First-principles data

Task: estimate the PBEsol result for Be6Te5O (space group P31m).
Answer: ε(0) 10.5

Task: estimate the r2SCAN result for Li2HgCl4 (space group I-42m, #121) (P = 0.5 GPa).
Answer: ε(0) 6.2